DFT results

monoclinic HgZnS2 (mercury zinc sulfide) [No. 8], interstitial H (H_{i}), in the growth that favours it most by r2SCAN with HSE06 band edges -> formation energy in the +1 charge state with the Fermi level at the valence band maximum 0.17 eV, formation energy in the 0 charge state with the Fermi level at the valence band maximum 1.69 eV, formation energy in the -1 charge state with the Fermi level at the valence band maximum 3.94 eV
orthorhombic SrSnS3 (strontium tin sulfide) [No. 62], neutral Sr vacancy (V_{Sr}), Sr-rich by r2SCAN meta-GGA -> Δμ_tot 0.0 Bohr magnetons
orthorhombic Pt-Zn-Al compound PtZn2Al6 (001) surface [No. 71], outermost layer ZnAl2, subsurface PtAl2 by r2SCAN meta-GGA -> displacement of surface aluminum atoms away from the middle of the slab -0.03 Å, displacement of surface zinc atoms away from the middle of the slab 0.12 Å
monoclinic cesium tetraazidopalladate(II) (Cs2Pd(N3)4) [No. 14], Cs vacancy (V_{Cs}) by r2SCAN with HSE06 band edges (remark: further charges may be stable) -> E_ZPL (electron capture, initial charge 0) 1.90 eV, lattice relaxation energy for electron capture by the 0 charge state 0.56 eV, average phonon energy for electron capture in charge state 0 88 meV, classical nonradiative multiphonon (NMP) barrier for electron capture in charge state 0 0.79 eV, luminescence band maximum for radiative capture of an electron by the defect with charge 0 1.34 eV, FWHM at 300 K of the luminescence from electron capture by a centre of charge 0 0.54 eV
NiAs-type chromium antimonide (0001) surface, outermost layer Cr, subsurface Sb by r2SCAN meta-GGA -> electron work function 3.34 eV
silicon (Si), N-S pair (N_{i}–S_{Si}) by HSE06 hybrid DFT (remark: at or just beyond a band edge in HSE06) -> (0/−1) level relative to the valence band maximum 1.18 eV, (0/−1) level's depth below the conduction band minimum -0.04 eV
tetragonal Mg2Cd3Se5 (magnesium cadmium selenide) [No. 119], (001)-oriented surface, outermost layer a half-occupied layer of Cd, subsurface Se and Cd and, on the other side, outermost layer a half-occupied layer of Cd, subsurface Se, Mg, Se, Cd, Se and Mg by r2SCAN+rVV10 -> average surface energy of the two slab faces 0.61 J m-2, average of the principal surface stresses (mean of both faces, tension positive) 0.0 N/m
triclinic C7H5LaO7S (1-10) surface [No. 2], outermost layer 2 H (out of 3 H), subsurface H (out of 3 H) and CHO2, from the bulk band edges by HSE06 hybrid DFT -> EA 2.26 eV
triclinic Sr3Ga4O9 (strontium gallium oxide) [No. 2], (001)-oriented surface, outermost layer GaO, subsurface O, from the bulk band edges by HSE06 hybrid DFT -> EA 2.36 eV
orthorhombic Ti3GeO8 [No. 21], N-for-O substitution (N_{O}), site 4g at 0 0.2 0 by r2SCAN with HSE06 band edges (remark: further charges may be stable) -> number of unpaired electrons in the +3 charge state 0.00, number of unpaired electrons in the +2 charge state 1, number of unpaired electrons in the -1 charge state 0.00
orthorhombic dithorium oxide phosphate (Th2O(PO4)2) [No. 64], (201)-oriented surface, outermost layer O (out of ThO), subsurface a half-occupied layer of O, OP, Th (out of ThO) and O, from the bulk band edges by HSE06 hybrid DFT -> ionization potential 8.51 eV
UAsP [P4/nmm], (101) surface, ending in P over As by r2SCAN meta-GGA -> sphere-integrated magnetisation of the outermost uranium atoms 2.02 Bohr magnetons
Ba2TiO4 [P21/c], (011) surface, ending in O over O and Ba by r2SCAN meta-GGA -> displacement of surface oxygen atoms away from the middle of the slab -0.21 Å
monoclinic Sn3IrS8 (tin iridium sulfide) [No. 12] by r2SCAN+rVV10 -> calculated 1L band gap 0.00 eV, calculated band gap of the insulating spin channel in the monolayer 2.31 eV
Dy2O3 [P-3m1], Mg on Dy's site by r2SCAN with HSE06 band edges (remark: further charges may be stable) -> non-4f unpaired-electron count for net charge +1 0.00, non-4f unpaired-electron count for net charge 0 1, non-4f unpaired-electron count for net charge -1 0.00
monoclinic In2Te2Se [No. 9], Co-for-In substitution (Co_{In}), site 4a at 0.05 0.26 0.51 by r2SCAN+rVV10 with HSE06 band edges -> E_ZPL (electron capture, initial charge 0) 1.33 eV, lattice relaxation energy for electron capture by the 0 charge state 0.17 eV, average phonon energy for electron capture in charge state 0 19 meV, lower limit of the Huang-Rhys parameter for electron capture at q = 0 9.0, classical nonradiative multiphonon (NMP) barrier for electron capture in charge state 0 1.97 eV, luminescence band maximum for radiative capture of an electron by the defect with charge 0 1.16 eV
rhombohedral ZnAl10O16 (zinc aluminum oxide) [No. 160], antisite Zn on the Al sublattice (Zn_{Al}), site 3a at 0 0 0.62, in the growth that favours it most by r2SCAN with HSE06 band edges (remark: further charges may be stable) -> formation energy with the Fermi level at midgap -0.85 eV
orthorhombic GaAl3N4 (gallium aluminum nitride) [No. 31], neutral N vacancy (V_{N}), site 4b at 0.24 0.66 0.38, N-rich by r2SCAN meta-GGA -> defect formation energy 5.75 eV
monoclinic Zr-Cr-Mn compound Zr2Cr3Mn (20-1) surface [No. 12], outermost layer a half-occupied layer of Cr, subsurface Zr by r2SCAN meta-GGA -> surface energy per unit area 2.26 J m-2
orthorhombic BaSrMnSe3 (barium strontium manganese selenide) [No. 62], (101)-oriented surface, outermost layer Mn, subsurface 3 Se, from the bulk band edges by HSE06 hybrid DFT -> ionization potential 5.40 eV
tetragonal GaAlSb2 (gallium aluminum antimonide) [No. 122], Sb vacancy (V_{Sb}) by r2SCAN+rVV10 with HSE06 band edges -> E_ZPL (electron capture, initial charge +1) 0.79 eV, lattice relaxation energy for electron capture by the +1 charge state 0.47 eV, average phonon energy for electron capture in charge state +1 10 meV, lower limit of the Huang-Rhys parameter for electron capture at q = +1 46.5, classical nonradiative multiphonon (NMP) barrier for electron capture in charge state +1 0.06 eV
triclinic AgBSe2 (01-1) surface [No. 2], outermost layer Se, subsurface B and Ag, from the bulk band edges by r2SCAN+rVV10 -> EA 4.54 eV
hexagonal molybdenum(VI) oxide (MoO3) [No. 176], W-for-Mo substitution (W_{Mo}) by HSE06 hybrid DFT (remark: further charges may be stable) -> (+3/+2) level relative to the valence band maximum 0.54 eV, (+3/+2) level's depth below the conduction band minimum 3.78 eV, (+2/0) level relative to the valence band maximum 0.74 eV, (+2/0) level's depth below the conduction band minimum 3.58 eV
tetragonal B2CS [No. 122], antisite S on the B sublattice (S_{B}), in the growth that favours it most by r2SCAN with HSE06 band edges -> formation energy in the +3 charge state with the Fermi level at the valence band maximum 5.96 eV, formation energy in the +2 charge state with the Fermi level at the valence band maximum 5.39 eV, formation energy in the +1 charge state with the Fermi level at the valence band maximum 5.44 eV, formation energy in the 0 charge state with the Fermi level at the valence band maximum 6.41 eV, formation energy in the -1 charge state with the Fermi level at the valence band maximum 8.25 eV